First-principles data

Formula  System  Theory  Remark  E_HOMO − E_HOMO(polar Pca2_1 film), anion-aligned [eV]  ΔE_CBM vs polar Pca21 film (anion alignment) [eV]
antipolar orthorhombic (Pbca) Hf0.5Zr0.5O2 with La on 6.25% of the cation sites and Ta on 6.25% of the cation sites  clamped to the polar phase's (001) plane at 0% biaxial strain, in its own lowest orientation, one quasi-random Hf14Zr14La2Ta2O64 cell  HSE06 on r²SCAN+rVV10 geometries  not checked against measurements  -0.04  -0.11
polar orthorhombic ZrO2 (space group 29) with a cation-site Ti fraction of 12.5%  clamped to the polar phase's (111) plane at 0% biaxial strain, in its own lowest orientation, one quasi-random Zr28Ti4O64 cell  HSE06 on r²SCAN+rVV10 geometries  not checked against measurements  0.00  0.00
HfO2 in the tetragonal P42/nmc structure with Al replacing 12.5% of the cations, charge-balanced by vacancies on 3.12% of the O sites  clamped to the polar phase's (001) plane at -2% biaxial strain, in its own lowest orientation, one quasi-random Hf28Al4O62 cell  HSE06 on r²SCAN+rVV10 geometries  not checked against measurements; a more distorted form of the stress-free polar phase is lower; the tetragonal cell is distorted, and is tetragonal only on average  -0.13  0.31
Sc-doped monoclinic HfO2 (P21/c) with Sc on 6.25% of cation sites and charge-compensating vacancies on 1.56% of O sites  clamped to the polar phase's (111) plane at +3% biaxial strain, in its own lowest orientation, one quasi-random Hf30Sc2O63 cell  HSE06 on r²SCAN+rVV10 geometries  not checked against measurements  -0.18  -0.06
HfO2 in the tetragonal P42/nmc structure with Ba replacing 6.25% of the cations, charge-balanced by vacancies on 3.12% of the O sites  clamped to the polar phase's (111) plane at +2% biaxial strain, in its own lowest orientation, one quasi-random Hf30Ba2O62 cell  HSE06 on r²SCAN+rVV10 geometries  not checked against measurements; the tetragonal cell is distorted, and is tetragonal only on average  -0.09  0.10
Pca2₁ ZrO2 with 6.25% Lu on cation sites, compensated by vacancies on 1.56% of O sites  clamped to the polar phase's (111) plane at +2% biaxial strain, in its own lowest orientation, one quasi-random Zr30Lu2O63 cell  HSE06 on r²SCAN+rVV10 geometries  not checked against measurements  0.00  0.00
monoclinic polymorph of ZrO2 (space group P21/c)  clamped to the polar phase's (101) plane at -2% biaxial strain, in its own lowest orientation  HSE06 on r²SCAN+rVV10 geometries  not checked against measurements; the monoclinic phase is strongly distorted  -0.17  0.23
Sc-doped monoclinic ZrO2 (P21/c) with Sc on 12.5% of cation sites and charge-compensating vacancies on 3.12% of O sites  clamped to the polar phase's (001) plane at 0% biaxial strain, in its own lowest orientation, one quasi-random Zr28Sc4O62 cell  HSE06 on r²SCAN+rVV10 geometries  not checked against measurements  -0.08  -0.22
Al-Ta co-doped m-ZrO2 (P21/c), 6.25 cat% Al and 6.25 cat% Ta  clamped to the polar phase's (001) plane at -2% biaxial strain, in its own lowest orientation, one quasi-random Zr28Al2Ta2O64 cell  HSE06 on r²SCAN+rVV10 geometries  not checked against measurements  -0.06  -0.24
Sr-doped antipolar orthorhombic Pbca Hf0.5Zr0.5O2 with 3.12% Sr on the cation sites and 1.56% charge-compensating O vacancies on the O sites  clamped to the polar phase's (001) plane at -3% biaxial strain, in its own lowest orientation, one quasi-random Zr16Hf15SrO63 cell  HSE06 on r²SCAN+rVV10 geometries  not checked against measurements  -0.18  0.11
antipolar Pbca-ZrO2 with 6.25% of the host cations replaced by lanthanum and 6.25% by niobium  clamped to the polar phase's (001) plane at -2% biaxial strain, in its own lowest orientation, one quasi-random Zr28La2Nb2O64 cell  HSE06 on r²SCAN+rVV10 geometries  not checked against measurements  -0.08  -0.17
Y-doped monoclinic HfO2 (P21/c) with Y on 6.25% of cation sites and charge-compensating vacancies on 1.56% of O sites  clamped to the polar phase's (111) plane at +2% biaxial strain, in its own lowest orientation, one quasi-random Hf30Y2O63 cell  HSE06 on r²SCAN+rVV10 geometries  not checked against measurements  -0.18  -0.09